compound & space group & functional & average altermagnetic spin splitting (HSE06) [eV] \\
\hline
LiSm2IrO6 & P21/c & a test of r2SCAN's magnetic order (no splitting calculated) & 0.000 \\